According to PBEsol+U, VRuO₄ (Cmmm) (under biaxial strain of +2% in the (001) plane) has a DOS near EF (about ±0.2 eV) of 0.557 states/eV per atom.
Experiment gives In (I4/mmm) a C11 of 44.5 GPa (single crystal, 293 K), a C12 of 39.5 GPa (single crystal, 293 K), a C13 of 41.51 GPa (tetragonal, single crystal, 300 K, adiabatic) and a C33 of 44.4 GPa (single crystal, 293 K). According to DFT (PBE), bct indium metal has a DOS near EF (about ±0.2 eV) of 0.469 states/eV per atom, an avg. Fermi velocity vF of 14.32 10⁵ m/s, an elastic constant C11 of 41.13 GPa, an elastic constant C12 of 30.15 GPa, an elastic constant C13 of 33.33 GPa and an elastic constant C33 of 38.92 GPa.
According to PBE+D3(BJ), SrCd₂Ag (P4/mmm) (remark: doubtful) has a DOS near EF (about ±0.2 eV) of 0.476 states/eV per atom.
At the DFT (PBE) level, RuNbN2 (I41/amd) shows a DOS near EF (about ±0.2 eV) of 0.639 states/eV per atom.
At the GFN1-xTB (tight binding) level, ZrPt2Se6 (P-3m1) (-1.2% biaxial strain in the (0001) plane) (remark: doubtful: it relaxed to a cell whose proportions differ from the given one's by over 8%) shows a DOS near EF (about ±0.2 eV) of 0.772 states/eV per atom, an energy relative to the unstrained structure of 1.864 meV per atom and an average in-plane normal stress (+ tensile, − compressive) of -1.324 GPa.
According to DFT (PBEsol), TaCr3Si4 (R3) (+1% uniaxial strain along [0001]) has a DOS near EF (about ±0.2 eV) of 0.886 states/eV per atom, an energy relative to the unstrained structure of 1.128 meV per atom and a uniaxial stress σ (positive in tension) of 2.910 GPa.
According to LAK, BeSnSi₂P₄ (I4̄) (P = 4 GPa) has a DOS near EF (about ±0.2 eV) of 0.393 states/eV per atom.
At the DFT (PBE) level, TiHfGe2Si2 (C2) (on the lattice of TiTaGe2Si2) shows a DOS near EF (about ±0.2 eV) of 0.326 states/eV per atom.
At the DFT (PBEsol) level, LaB₂C₂ (P4/mbm) (+1.5% strain applied along the [110] axis) shows a DOS near EF (about ±0.2 eV) of 0.196 states/eV per atom, an energy relative to the unstrained structure of 3.129 meV per atom and a uniaxial stress σ (positive in tension) of 6.270 GPa.
According to r2SCAN meta-GGA, C15 TaV2 (Fd-3m) (+1.5% uniaxial strain along [001]) (remark: doubtful: the average over energy may be far from the value at the Fermi level itself, and can even change the other way) has a DOS near EF (about ±0.2 eV) of 1.308 states/eV per atom.
In the lab, Au (Fm-3m) shows a shear modulus of 28 GPa (fcc, 293 K), a Young's modulus of 79 GPa (annealed), a C11 of 190 GPa (fcc, 298 K) and a C12 of 157 GPa (fcc). According to DFT (PBEsol), Au (Fm-3m) has a DOS near EF (about ±0.2 eV) of 0.285 states/eV per atom, an avg. Fermi velocity vF of 13.35 10⁵ m/s, a GH of 25.54 GPa, a VRH Young's modulus of 73.07 GPa, an elastic constant C11 of 193.8 GPa and an elastic constant C12 of 165.6 GPa.
According to DFT (PBEsol), a 2D sheet of SbTaSe₄ has a DOS near EF (about ±0.2 eV) of 0.178 states/eV per atom.
According to revPBE, SiGe (P6₃/mmc) has a DOS near EF (about ±0.2 eV) of 0.341 states/eV per atom.
According to DFT-LDA, TaWCo₆ (P4/mmm) (under biaxial strain of -0.8% in the (001) plane) has a DOS near EF (about ±0.2 eV) of 0.959 states/eV per atom.
At the DFT (PBE) level, Li₃Ga (Fm3̄m) shows a DOS near EF (about ±0.2 eV) of 0.387 states/eV per atom, a GH of 16.66 GPa, a VRH Young's modulus of 41.17 GPa, an elastic constant C11 of 58.35 GPa, an elastic constant C12 of -2.15 GPa and an elastic constant C13 of 21.45 GPa.
According to DFT (PBE), RhPt (R-3m) (+3.6% shear strain between [1-100] and [11-20]) has a DOS near EF (about ±0.2 eV) of 1.783 states/eV per atom, an avg. Fermi velocity vF of 4.074 10⁵ m/s, an energy relative to the unstrained structure of 5.504 meV per atom and a tangential stress of 3.435 GPa.